Q: What does r2SCAN ΔSCF give for amorphous In-Ga-Zn oxide (In:Ga:Zn = 1:3:6) (defect-free) (remark: such values missed their lab check; a learned potential made the glass)?
A: The change in the mean binding-energy difference O 1s less In 3d (relative to crystalline In2O3, highest of 8 quenched samples) is 0.39 eV, the scatter (1σ) of the change in the mean binding-energy difference O 1s less In 3d (over 8 quenched samples) is 0.11 eV, the change in the mean binding-energy difference O 1s less Zn 2p (relative to crystalline ZnO, mean over 8 quenched samples) is -0.26 eV, the change in the mean binding-energy difference O 1s less Zn 2p (relative to crystalline ZnO, lowest of 8 quenched samples) is -0.32 eV, the change in the mean binding-energy difference O 1s less Zn 2p (relative to crystalline ZnO, highest of 8 quenched samples) is -0.22 eV and the scatter (1σ) of the change in the mean binding-energy difference O 1s less Zn 2p (over 8 quenched samples) is 0.03 eV.

Task: estimate the r2SCAN ΔSCF on r2SCAN+rVV10 geometries result for a Hf atom (in C4H12HfN2; bonded to 2 N, and to 4 O of the surface) of the adsorbed product of the step O-H* + O-Hf(NMe2)3* → (O)2Hf(NMe2)2* + HNMe2 (earlier: Hf(NMe2)4 binds at O-H and loses NMe2 as HNMe2) on amorphous HfO2 with 6.7 OH per nm² (coverage 0.84 per nm²) (remark: its lab check passed, but had no case like this; one small patch, and a learned potential made the glass; the product may have lower forms; less sure for a transition metal in a compound).
Answer: core-level Hf 4f7/2 binding-energy shift (relative to the substrate's own line) -0.28 eV, initial-state part of the Hf 4f7/2 shift (relative to the substrate's own line) -0.42 eV and final-state (screening) part of the Hf 4f7/2 shift (relative to the substrate's own line) 0.14 eV

Task: estimate the r2SCAN result for an In atom (bonded to 5 O and 1 H; to 6 O without the defect; 1.97 Å from the defect) at an O vacancy holding one H (charge +1; as H on metal; the missing O was bonded to 2 In and 1 Ga; nearest metals In at 1.9 Å, In at 2.1 Å, Ga at 2.7 Å, Ga at 3.1 Å and Ga at 3.4 Å) in amorphous In-Ga-Zn oxide (In:Ga:Zn = 3:2:1) (remark: not checked against measurements; a learned potential made the glass; without the cell's charged background, about 0.2 eV higher per unit of positive charge; with the core hole its sign may differ).
Answer: initial-state In 1s binding-energy shift (relative to its element's mean in the defect-free film) 0.42 eV and initial-state In 1s binding-energy shift (relative to the same atom without the defect) 0.33 eV

Q: What does PBEsol give for the band of the bend of OH bonded to Si (mixed with the motion of the slab's own bonds; the 3rd highest in wavenumber of 3 such; one mode per cell) at the reacting site before the step O-H* + Hf(NEtMe)4 → O-Hf(NEtMe)3* + HNEtMe on a-SiO2 terminated by OH at an areal density of 4.1 nm⁻² (slab model with a cell area of 1.5 nm²) (remark: not checked against measurements; one small patch, and a learned potential made the glass; less sure, as it couples to atoms that were held)?
A: The infrared intensity (per cell, field normal to the surface) is 14 km/mol.